Computed values

## Al5Cu5Th2 (space group Pmmm, orthorhombic)
r²SCAN results
density: 7.59 g/cm³
energy above competing phases: -10 meV/atom
cohesive energy: 4.56 eV/atom
states at Fermi level: 0.27 per eV per atom

## InPd5Te (space group P4/mmm, tetragonal)
r²SCAN results
density: 10.47 g/cm³
energy above competing phases: 2 meV/atom
cohesive energy: 4.04 eV/atom
states at Fermi level: 0.40 per eV per atom

## β-iron(II) molybdate
r²SCAN+U results
density: 4.33 g/cm³
energy above competing phases: 19 meV/atom
experiment: density 4.368 g/cm³ (β (MnMoO4 type, monoclinic), X-ray density)

## V5Ge3 (space group I4/mcm)
r²SCAN results
density: 7.08 g/cm³
energy above competing phases: -34 meV/atom
cohesive energy: 4.80 eV/atom
states at Fermi level: 0.34 per eV per atom

## BrGdTe (space group Pmmn, orthorhombic)
r²SCAN results
density: 5.44 g/cm³
energy above competing phases: 11 meV/atom
cohesive energy: 4.39 eV/atom

## cubic hafnium oxide (space group Fm-3m, cubic)
r²SCAN results
density: 10.80 g/cm³
energy above competing phases: 81 meV/atom
cohesive energy: 7.74 eV/atom
experiment: density 10.3 g/cm³ (fluorite, high-temperature phase); HfO2 (phase not stated): cohesive energy 7.815 eV per atom (heats of formation)

## InN4Ta3 (space group Pm-3m, cubic)
GGA-PBEsol results
density: 13.40 g/cm³
energy above competing phases: 616 meV/atom
states at Fermi level: 0.53 per eV per atom

## AlTa2Se6 (space group C2/m)
r²SCAN+rVV10 results
density: 6.86 g/cm³
energy above competing phases: 53 meV/atom
cohesive energy: 4.93 eV/atom
states at Fermi level: 0.33 per eV per atom

## CuGeAsTe (space group Pca21)
r²SCAN+rVV10 results
density: 5.87 g/cm³
energy above competing phases: 26 meV/atom
cohesive energy: 3.50 eV/atom

## HgMg2S3 (space group Cmc2_1, orthorhombic)
r²SCAN results
density: 4.03 g/cm³
energy above competing phases: 31 meV/atom
cohesive energy: 3.29 eV/atom

## CuIn2Se4 (space group Fd-3m, cubic)
r²SCAN+rVV10 results
density: 6.10 g/cm³
energy above competing phases: 47 meV/atom
cohesive energy: 3.39 eV/atom
states at Fermi level: 0.54 per eV per atom

## Bi2Se4Si (space group R3m, rhombohedral)
r²SCAN+rVV10 results
density: 6.82 g/cm³
energy above competing phases: 198 meV/atom
cohesive energy: 3.21 eV/atom

## Mo2TeSe3 (space group P3m1)
rev-vdW-DF2 results
density: 7.12 g/cm³
energy above competing phases: 19 meV/atom

## Ba2Ni5Si4 (space group C2/m, monoclinic)
r²SCAN results
density: 5.63 g/cm³
energy above competing phases: 8 meV/atom
cohesive energy: 4.72 eV/atom
states at Fermi level: 0.48 per eV per atom

## Sr3Al2O6 (tristrontium aluminate) (space group I4/mmm, tetragonal)
r²SCAN+rVV10 results
density: 4.88 g/cm³
energy above competing phases: 26 meV/atom
cohesive energy: 6.00 eV/atom

## BiO4Ru (space group P2_1/c, monoclinic)
r²SCAN results
density: 8.20 g/cm³
energy above competing phases: -19 meV/atom
cohesive energy: 4.50 eV/atom